orthorhombic InPtZn in Imma by GGA-PBEsol -> longest distance from Pt to its first shell of neighbours 3.071 Å
orthorhombic Pt₂GaBi in Pmmn, biaxial ε∥ = -1%, (001) plane by GGA-PBEsol -> longest distance from Pt to its first shell of neighbours 2.949 Å, strain normal to the (001) plane 1.628 %
PtNiGeSi in Pm, -2% biaxial strain in the (100) plane by GGA-PBEsol -> longest distance from Pt to its first shell of neighbours 3.013 Å, strain normal to the (100) plane 2.171 %
FeCoPtNi in Pmmm, -1.5% uniaxial strain along [010] by GGA-PBEsol -> longest distance from Pt to its first shell of neighbours 2.585 Å, mean transverse strain 0.585 %